Computed values

At the SCAN+rVV10 level, Sr_Y (q = 0) in Sr-Mg-Y compound Sr3Mg4Y (P4/mmm) (32-atom host supercell) shows a density of states within about 0.4 eV of the Fermi level of 0.866 states/eV per atom.